{"formula": "hydroxylated α-Al2O3(0001) (15.3 bridging OH/nm²)", "case": "Cl atom (in Cl3HMoO; bonded to Mo; one of 3 alike) of the adsorbed product of the step O-MoCl4* + H2O → O-MoCl3(OH)* + HCl (earlier: MoCl5 binds at O-H and loses Cl as HCl), adsorbed at a surface density of 0.73 × 10¹⁴ per cm²", "xc": "r2SCAN on r2SCAN+rVV10 geometries", "remark": "the product may have lower forms", "Bader effective charge of chlorine in the ground state [e]": -0.50, "atoms-in-molecules (AIM) charge on Cl with the core vacancy present and its charge counted [e]": 0.10, "change in adsorbate Bader electron population from the ground state to the core-hole state (overestimates electron transfer)": 0.19, "range of initial-state Cl 2p3/2 core-level shifts among like atoms (max − min) [eV]": 0.31}
{"formula": "bare (111)-oriented rhodium surface", "case": "Cl atom (bonded to Ta) of intact adsorbed TaCl5, adsorbed at a surface density of 1.01 × 10¹⁴ per cm²", "xc": "r2SCAN on r2SCAN+rVV10 geometries", "Bader effective charge of chlorine in the ground state [e]": -0.56}
{"formula": "0.25 ML O(hcp)/Ru(0001)-(2×2)", "case": "Cl atom (bonded to 3 Ru of the surface) of reacted SiH2Cl2 (split into ClHSi (on O and Ru), H (on Ru) and Cl (on Ru)), adsorbed at a surface density of 0.99 × 10¹⁴ per cm²", "xc": "r2SCAN on r2SCAN+rVV10 geometries", "remark": "other products may be lower", "Bader effective charge of chlorine in the ground state [e]": -0.42, "atoms-in-molecules (AIM) charge on Cl with the core vacancy present and its charge counted [e]": 0.00, "change in adsorbate Bader electron population from the ground state to the core-hole state (overestimates electron transfer)": 0.62}
{"formula": "bare (110)-oriented molybdenum surface", "case": "Cl atom (bonded to Si; one of 2 alike) of intact adsorbed Si2Cl6, adsorbed at a surface density of 0.89 × 10¹⁴ per cm²", "xc": "r2SCAN on r2SCAN+rVV10 geometries", "remark": "at best metastable, as a reacted form is lower; a charge-transfer final state, so the main line may lie higher", "atoms-in-molecules (AIM) charge on Cl with the core vacancy present and its charge counted [e]": -0.10, "change in adsorbate Bader electron population from the ground state to the core-hole state (overestimates electron transfer)": 0.91}